First-principles data

## MgY2Ga2 in P4/mbm, (100) surface plane, film thickness 14.6 Å
DFT (LDA) results
work function: 3.43 eV